Compound & Symmetry & Method & Lowest optical phonon at the zone centre (negative if imaginary) [cm⁻¹] \\
\hline
Ag2In2Bi & P3m1 & PET-OMat-S (machine-learned potential) & 19.41 \\